Computed values

LAK on r2SCAN geometries gives an O atom (bonded to 1 In and 2 Ga at 1.88 to 2.11 Å) in a-In-Ga-O (cation ratio In:Ga = 1:2) (defect-free, quenched sample 7) (remark: such values missed their lab check; a learned potential made the glass) a nuclear quadrupole coupling constant C_Q of ¹⁷O of 4.71 MHz. HSE06 on r2SCAN geometries gives an O atom (neighbours In at 2.05 Å (which has 3 O), In at 2.10 Å (6 O), In at 2.19 Å (6 O); 3.58 Å from the defect) at an O vacancy with one H 2.7 Å away (charge 0; as H on metal; the missing O was bonded to 2 In and 2 Zn; the metals nearest to the vacant site are In at 2.0 Å, Zn at 2.0 Å, In at 2.2 Å, Zn at 2.7 Å and Ga at 3.6 Å) in amorphous In-Ga-Zn-O (In:Ga:Zn = 5:1:6) (remark: not checked against measurements; a learned potential made the glass; this form is never the stable one in HSE06) an isotropic ¹⁷O hyperfine constant a_iso of -36.6 MHz, an oxygen-17 principal hyperfine parameter A of smallest magnitude of -23.3 MHz, an intermediate-magnitude principal component of the oxygen-17 hyperfine interaction of -23.9 MHz and a largest-magnitude principal component of the oxygen-17 hyperfine interaction of -62.6 MHz.